First-principles data

compound	space group	case	method	result	experiment
Ge2SiSe6	C2/c	(11-1) surface plane	r2SCAN+rVV10	valence band maximum below the vacuum level 5.8 eV	-
moganite-type aluminium phosphate	-	-	HSE	calculated energy gap 7.7 eV	AlPO4 (phase not stated): optical gap 8.1 eV